Calculated properties

r2SCAN meta-GGA run on V₆C₃B in R3 finished: heat of formation = -0.54 eV atom⁻¹
r2SCAN meta-GGA run on hexagonal La₂O₂S, (0001) in-plane biaxial strain of +3% finished: lowest q = 0 optical phonon frequency ν_opt (minus sign if imaginary) = 100.5 1/cm
DFT (PBEsol) run on LaBi₂O₄I in P4/mmm finished: elastic constant C33 = 74.89 GPa, elastic constant C44 = 25.03 GPa, polycrystalline Poisson's ratio ν (Hill average) = 0.270, speed of sound (longitudinal, polycrystalline) = 3.758 km s⁻¹, polycrystalline shear wave velocity = 2.110 km s⁻¹, Debye temperature ΘD from the average sound velocity = 261.9 K
DFT (PBEsol) run on tungsten molybdenum chromium carbide W₂Mo₂CrC₅ in Amm2, (001) in-plane biaxial strain of -1.5% finished: density of states within about 0.2 eV of the Fermi energy = 0.205 states/eV per atom, E(ε) − E(0) = 12.00 meV atom⁻¹, mean in-plane stress σ∥ (positive = tensile) = -13.35 GPa
vdW-DF3-opt2 run on Te₃Se₄ in C2/m, under 1.5 GPa finished: density of states within about 0.2 eV of the Fermi energy = 0.191 states/eV per atom
DFT (PBEsol) run on La₂Zn₅Ga₃ intermetallic in P4̄m2 (remark: doubtful) finished: density of states within about 0.2 eV of the Fermi energy = 0.361 states/eV per atom
r2SCAN meta-GGA run on 3R-NbS₂ finished: density of states within about 0.2 eV of the Fermi energy = 0.922 states/eV per atom, average electron speed at the Fermi level = 2.187 10⁵ m/s
HSE06 hybrid DFT run on Pb₃Sn₃SSe₅ in P3m1 finished: theoretical Eg (direct) = 0.373 eV, mh* (harmonic average over directions) = 0.124 m₀